First-principles data

formula; space group; functional; result
Zr2TaAlB8; P6/mmm; r²SCAN; "per-atom electron population of the occupied B(2p) states 2.6; occupied B 2p band center relative to the Fermi level -5.61 eV"
CsTlCdBr4; P2_1/m; r²SCAN+rVV10; "electric field gradient Vzz at Cd -3.20 ×10²¹ V/m²; asymmetry parameter η of the Cd EFG tensor 0.42"